LDA predicts that neutral v_Si in Ni3CoSi8 (Pm-3m, No. 221) (supercell size: 24 atoms, reference: pure elements) (remark: doubtful: it includes the strain energy of another functional's geometry) has an E_f of 1.86 eV. MACE-MPA-0+D3(BJ) (machine-learned potential) gives neutral v_As (site 4 of 4) in Al3BAs4 (R3m, No. 160) (supercell size: 32 atoms, reference: pure elements) an E_f of 2.85 eV. PBE+D4 predicts that neutral In_Ga in ordered In0.5Ga0.5As (P3m1, No. 156) (supercell size: 36 atoms, reference: pure elements) (remark: doubtful: it includes the strain energy of another functional's geometry) has an E_f of 0.22 eV. MACE-MPA-0 (machine-learned potential) gives neutral v_O (site 2 of 5) in ordered Cd0.2Zn0.8O (Cm, No. 8) (supercell size: 30 atoms, reference: pure elements) an E_f of 3.86 eV. PET-OMat-S (machine-learned potential) gives neutral Co_Pd in PdCo2 (Immm, No. 71) (27-atom supercell, Co-rich conditions) an E_f of 0.25 eV. vdW-DF gives neutral Li_Hg (14-fold site) in Hg2MgLi4Ge (R3m, No. 160) (supercell size: 32 atoms, reference: pure elements) (remark: doubtful: it includes the strain energy of another functional's geometry) an E_f of 0.64 eV. BLYP predicts that neutral v_Zn (site 2 of 5) in Zn5MgO6 (Cm, No. 8) (supercell size: 36 atoms, reference: pure elements) (remark: doubtful: it includes the strain energy of another functional's geometry) has an E_f of 5.41 eV. SCAN gives neutral Hg_Mg (5-fold site) in ordered Mg0.625Hg0.375 (P63/mcm, No. 193) (32-atom supercell, Mg-rich conditions) (remark: doubtful: it includes the strain energy of another functional's geometry) an E_f of 1.58 eV.